Calculated properties

Calculations on La3Au8Al3 (#12) with r²SCAN yield a calculated band gap of 0.00 eV.